According to HSE06, Pb2HfTiO6 [P4/mmm] has a calculated direct band gap of 2.815 eV.

At the PBE0 level, BeZn3Te4 [R3m] shows a calculated E_gap of 3.23 eV.

According to PBEsol+D3(BJ), AlB3N4 [Imm2] has a calculated direct band gap of 2.776 eV.

According to PBEsol, ordered Hf0.25Zr0.25Ti0.5N [Cm] (+3% axial strain in the [010] direction) has a largest N–ligand distance in the first coordination shell of 2.265 Å and an average lateral strain of -0.753 %.